{"compound": "alpha-GaGeTe", "system": "evaluated at temperature T = 300 K", "method": "r²SCAN+rVV10", "κ_lat (a axis) [W m⁻¹ K⁻¹]": 20, "phonon thermal conductivity along b [W m⁻¹ K⁻¹]": 20, "phonon thermal conductivity parallel to c [W m⁻¹ K⁻¹]": 2.0}
{"compound": "PbTi2O6", "space_group": "C2/m", "method": "DFT-r2SCAN", "remark": "without LO-TO splitting", "top zone-centre optical mode [cm-1]": 722}
{"compound": "Zn3CdTe4", "space_group": "#215", "system": "Zn 2p3/2", "method": "DFT-HSE06", "BE relative to the VBM [eV]": 1018.70}
{"compound": "ZnPtTeO6", "space_group": "P-31c", "method": "DFT-r2SCAN", "maximum phonon frequency [cm-1]": 692, "arithmetic mean of the phonon frequencies [cm-1]": 393, "Debye temperature from the mean phonon frequency [K]": 755, "widest gap in the phonon density of states [cm-1]": 113, "energy of zero-point lattice vibrations [meV/atom]": 73.1, "constant-volume specific heat capacity at 298 K [kJ/(kg K)]": 0.337}
{"compound": "Li4SeO5", "space_group": "C2/c", "method": "DFT-r2SCAN", "ε_inf": 2.85, "ε_ionic": 5.30, "refraction index": 1.69, "birefringence": 0.070, "sub-bandgap reflectance": 0.066, "αel [Å³ per formula unit]": 8.75}
{"compound": "orthorhombic ZnGeN2", "space_group": "Pna21", "system": "at 600 K", "method": "DFT-r2SCAN", "force from third-order IFCs as % of that from second-order IFCs at classical thermal displacements": 20, "percentage contribution of four-phonon processes to the scattering of heat-carrying phonons": 8, "Wigner coherence term as a percentage of total κL": 1}
{"compound": "Al4GeS7", "space_group": "Pmn21", "system": "at 300 K", "method": "DFT-r2SCAN", "lattice thermal conductivity κL [W m⁻¹ K⁻¹]": 0.68, "lattice thermal conductivity κl in the absence of isotopic disorder [W m⁻¹ K⁻¹]": 0.69, "lattice thermal conductivity of a polycrystal with 100 nm grains [W m⁻¹ K⁻¹]": 0.66, "lattice component of thermal diffusivity [mm²/s]": 0.46, "volumetric heat capacity at constant volume [MJ/(m³ K)]": 1.48, "heat-capacity-weighted relative anharmonic linewidth (% of phonon frequency)": 6.9}
{"compound": "1T-TiSe2", "space_group": "#164", "method": "r²SCAN+rVV10", "relative change in cell parameter a (%) for a relative volume change of 1%": 0.15, "percentage lattice strain Δc/c at 1% volume dilatation": 0.70}
{"compound": "AgCaP", "space_group": "#62", "system": "evaluated at temperature T = 300 K", "method": "DFT-r2SCAN", "cutoff frequency for 50% of the phonon heat transport in 100 nm grains [cm-1]": 50, "cutoff frequency for 90% of the phonon heat transport in 100 nm grains [cm-1]": 211}
{"compound": "AlTe", "space_group": "#12", "system": "evaluated at temperature T = 300 K", "method": "r²SCAN+rVV10", "heat-carrier mean free path (median) [nm]": 54, "median group velocity of heat-carrying phonons [km/s]": 1.6, "median τ of heat-carrying phonons [ps]": 29}
{"compound": "Bi2SmO4I", "space_group": "#123", "system": "evaluated at temperature T = 600 K", "method": "DFT-r2SCAN", "intragrain lattice thermal conductivity along a for a grain size of 100 nm [W m⁻¹ K⁻¹]": 3.1, "lattice thermal conductivity along the b axis within a single 100 nm grain [W m⁻¹ K⁻¹]": 3.1, "lattice contribution to the thermal conductivity along c within one grain of size 100 nm [W m⁻¹ K⁻¹]": 0.52}
{"compound": "ZnBi2O6", "space_group": "#162", "system": "evaluated at temperature T = 300 K", "method": "DFT-r2SCAN", "cutoff frequency for 50% of the phonon heat transport in 100 nm grains [cm-1]": 72, "cutoff frequency for 90% of the phonon heat transport in 100 nm grains [cm-1]": 338}
{"compound": "Zn2NCl", "space_group": "#33", "method": "DFT-r2SCAN", "remark": "signs depend on the cell's orientation", "second-order non-linear optical coefficient d33 [pm/V]": -6.06, "second-order non-linear optical coefficient d32 [pm/V]": 2.94, "second-order non-linear optical coefficient d31 [pm/V]": 2.03}
{"compound": "half-Heusler IrHfSb", "space_group": "#216", "method": "DFT-r2SCAN", "highest electromechanical coupling k² in the thickness-shear mode [%]": 0.2, "largest thin-film piezoelectric coefficient e31,f [C/m2]": 0.21, "energy-harvesting figure of merit FOM_max [GPa]": 0.24}
{"compound": "Ba3SrCa2Te6", "space_group": "C2/m", "system": "electrons", "method": "r²SCAN with spin–orbit coupling", "Seebeck coefficient S at room temperature and doping concentration 1e+18 cm⁻³ [μV K⁻¹]": -487, "Seebeck coefficient S at room temperature and doping concentration 1e+19 cm⁻³ [μV K⁻¹]": -292, "Seebeck coefficient S at room temperature and doping concentration 1e+20 cm⁻³ [μV K⁻¹]": -120, "Seebeck coefficient S at room temperature and doping concentration 1e+21 cm⁻³ [μV K⁻¹]": -29}
{"compound": "ZrMnSe4", "space_group": "#12", "method": "r²SCAN+rVV10", "RMS atomic displacement (Se, a axis, 298 K) [Å]": 0.110, "root mean square displacement (RMSD) of Se along the crystallographic b axis at 298 K [Å]": 0.096, "rms vibrational amplitude of selenium in the c direction at 298 K [Å]": 0.101}
{"compound": "BeS", "space_group": "#186", "method": "DFT-r2SCAN", "atomic volume [A^3/atom]": 14}
{"compound": "NaO3", "space_group": "#44", "method": "DFT-r2SCAN", "ΔHf [eV atom⁻¹]": -0.6}
{"compound": "Pb2Sb2O7", "space_group": "#46", "system": "electron transport", "method": "HSE06 with spin–orbit coupling", "Seebeck coefficient S at T = 600 K and doping concentration 1e+18 cm⁻³ [μV K⁻¹]": -599, "Seebeck coefficient S at T = 600 K and doping concentration 1e+19 cm⁻³ [μV K⁻¹]": -402, "Seebeck coefficient S at T = 600 K and doping concentration 1e+20 cm⁻³ [μV K⁻¹]": -215, "Seebeck coefficient S at T = 600 K and doping concentration 1e+21 cm⁻³ [μV K⁻¹]": -68}
{"compound": "chrysoberyl-type Cr2BeO4", "method": "r²SCAN+U and HSE06", "max. polar LO freq. [cm-1]": 1013}
{"compound": "AlTiN2", "space_group": "P4/mmm", "system": "at 300 K", "method": "DFT-r2SCAN", "remark": "metallic, and in good metals electrons carry most of the heat; the lattice part leaves out scattering by electrons, so may be too high", "κel at room temperature from the Wiedemann–Franz relation [W m⁻¹ K⁻¹]": 55, "lattice thermal conductivity κL [W m⁻¹ K⁻¹]": 26, "lattice thermal conductivity κl in the absence of isotopic disorder [W m⁻¹ K⁻¹]": 26, "lattice thermal conductivity of a polycrystal with 100 nm grains [W m⁻¹ K⁻¹]": 16, "lattice component of thermal diffusivity [mm²/s]": 7.9, "volumetric heat capacity at constant volume [MJ/(m³ K)]": 3.25, "heat-capacity-weighted relative anharmonic linewidth (% of phonon frequency)": 1.4}
{"compound": "Cs2FeO4", "space_group": "Pnma", "method": "r²SCAN+U and HSE06", "max. polar LO freq. [cm-1]": 892}
{"compound": "Sr2Hf7O16", "space_group": "R-3", "method": "DFT-r2SCAN", "average phonon frequency of the Sr atoms [cm-1]": 152, "average phonon frequency of the Hf atoms [cm-1]": 163, "average phonon frequency of the O atoms [cm-1]": 449}
{"compound": "rock-salt YN", "space_group": "Fm-3m", "system": "electrons", "method": "r²SCAN with spin–orbit coupling", "remark": "The undoped crystal's own electrons and holes change the coefficient by 10 μV/K or more up to 10¹⁸ per cm³ at 600 K and up to 10¹⁹ at 900 K, and the second set's often at heavier doping and lower temperature too. Those values hang on the gap, and on giving electrons and holes the same relaxation time. r2SCAN usually makes a gap too narrow. HSE06 gives these bands a gap of 1.07 eV", "Seebeck coefficient S at T = 600 K and doping concentration 1e+18 cm⁻³ [μV K⁻¹]": -493, "Seebeck coefficient S at T = 600 K and doping concentration 1e+19 cm⁻³ [μV K⁻¹]": -331, "Seebeck coefficient S at T = 600 K and doping concentration 1e+20 cm⁻³ [μV K⁻¹]": -151, "Seebeck coefficient S at T = 600 K and doping concentration 1e+21 cm⁻³ [μV K⁻¹]": -45}
{"compound": "Cr4ZnAgSe8", "space_group": "#216", "system": "evaluated at temperature T = 300 K", "method": "DFT-r2SCAN", "force from third-order IFCs as % of that from second-order IFCs at classical thermal displacements": 19, "percentage contribution of four-phonon processes to the scattering of heat-carrying phonons": 7, "Wigner coherence term as a percentage of total κL": 3}
{"compound": "SnTiMn2O6", "space_group": "#146", "method": "r²SCAN+U", "remark": "without LO-TO splitting", "top zone-centre optical mode [cm-1]": 730}
{"compound": "BiPdHo", "space_group": "#216", "system": "electron transport", "method": "r²SCAN with spin–orbit coupling", "remark": "The undoped crystal's own electrons and holes change the coefficient by 10 μV/K or more up to 10¹⁹ per cm³ at 300 K, up to 10²⁰ at 600 K and up to 10²⁰ at 900 K, and the second set's often at heavier doping and lower temperature too. Those values hang on the gap, and on giving electrons and holes the same relaxation time. In the DFT code and without spin-orbit coupling, HSE06 gives these bands a gap of 0.15 eV", "Seebeck coefficient S at T = 900 K and doping concentration 1e+18 cm⁻³ [μV K⁻¹]": -44, "Seebeck coefficient S at T = 900 K and doping concentration 1e+19 cm⁻³ [μV K⁻¹]": -59, "Seebeck coefficient S at T = 900 K and doping concentration 1e+20 cm⁻³ [μV K⁻¹]": -164, "Seebeck coefficient S at T = 900 K and doping concentration 1e+21 cm⁻³ [μV K⁻¹]": -134}
{"compound": "MoInK2F6", "space_group": "#59", "method": "r²SCAN+U+rVV10", "remark": "has imaginary modes", "lowest phonon frequency ω_min (imaginary shown as negative) [cm-1]": -68, "maximum phonon frequency [cm-1]": 543, "zone-center wavenumber νLO of the highest longitudinal mode [cm-1]": 543}
{"compound": "Zn2Ba2As2O", "space_group": "#194", "method": "DFT-r2SCAN", "averaged LO-phonon energy ELO [meV]": 30}
{"compound": "tetradymite Bi2Te2S", "system": "Bi 4f7/2", "method": "DFT-HSE06", "BE relative to the VBM [eV]": 156.13}
{"compound": "Bi3TeO9B", "space_group": "#173", "system": "evaluated at temperature T = 600 K", "method": "DFT-r2SCAN", "κ_lat (a axis) [W m⁻¹ K⁻¹]": 1.3, "phonon thermal conductivity along b [W m⁻¹ K⁻¹]": 1.3, "phonon thermal conductivity parallel to c [W m⁻¹ K⁻¹]": 1.5}
{"compound": "PaOBr3", "space_group": "#12", "system": "hole transport", "method": "r²SCAN with spin–orbit coupling", "Seebeck coefficient S at room temperature and doping concentration 1e+18 cm⁻³ [μV K⁻¹]": 626, "Seebeck coefficient S at room temperature and doping concentration 1e+19 cm⁻³ [μV K⁻¹]": 429, "Seebeck coefficient S at room temperature and doping concentration 1e+20 cm⁻³ [μV K⁻¹]": 235, "Seebeck coefficient S at room temperature and doping concentration 1e+21 cm⁻³ [μV K⁻¹]": 64}